Computed values

Crystal  Space group  Case  Theory  Remark  Result
B2 WMo  Pm-3m  -  EAM (force field)  -  energy relative to the Cmmm order 11.30 meV/atom
Mg2CdO3  C2/m  +0.75% biaxial strain in the (100) plane  PBEsol  -  volume 10.8 Å³/atom
ordered VS$_{1.5}$Se$_{0.5}$  -  nanosheet  LDA  doubtful  work function 6.02 eV
VOBr  -  nanosheet  revPBE  -  density of states within about 0.2 eV of the Fermi level 0.831 states/eV per atom; spin polarisation near the Fermi level 100 %; largest spin moment on one atom 1.957 μB